Simulation summary

product complex of the gas-phase ligand exchange Sc(MeCp)3 + AlCl3 → Sc(MeCp)2Cl + Al(MeCp)Cl2, singlet by ωB97X-D3(BJ) → Sc–C separation for the bond that undergoes scission in the reaction 4.70 Å, Mayer bond order of the Sc–C bond broken in the reaction 0.00, Al–Cl separation for the bond that undergoes scission in the reaction 2.29 Å, Mayer bond order of the Al–Cl bond broken in the reaction 0.63, Sc–Cl separation for the bond created by the reaction 2.57 Å, Sc-Cl MBO (bond formed on reaction) 0.57